DFT results

monoclinic HfO2 (#14), Ta–Zr defect pair (Ta_{Hf}–Zr_{Hf}), charge -1, spin 1, about C1 symmetry, nucleus: Hf with 7 O at 2.06 to 2.24 Å, 4.04 Å from the atom with the most spin by DFT-HSE06 (remark: hardly checked against measurements for such a metal; the isotropic part lacks core polarization) → principal ¹⁷⁷Hf hyperfine value (smallest in size) 3.89 MHz, principal ¹⁷⁷Hf hyperfine value (middle in size) 4.08 MHz, principal ¹⁷⁷Hf hyperfine value (largest in size) 5.04 MHz